With hybrid DFT (HSE06), we obtain for SrTiIrAl (F-43m) a calculated smallest direct gap of 1.408 eV, a hole mass (harmonic mean over directions) of 0.492 m_e, an elastic constant C11 of 186.4 GPa, an elastic constant C12 of 87.92 GPa and an elastic constant C44 of -1.43 GPa.
Calculations on PtCo4 (I4/m) with DFT (LDA) (remark: doubtful: it includes the strain energy of another functional's geometry) yield a formation energy of 0.0 eV per atom.